Simulation summary

* Nb5V (C2/m): r2SCAN unit-cell parameter a 10.27 Å, unit-cell parameter b 3.261 Å, cell parameter along the c axis 6.504 Å, crystal density 8.261 g/cm3, mean NN distance 2.783 Å, β (conventional cell) 108.0 degrees
* ZnV2O6 (zinc metavanadate) (C2, no. 5), +0.75% (100) biaxial strain: PBEsol (remark: doubtful) unit-cell parameter a 9.915 Å, (100) out-of-plane strain 0.414 %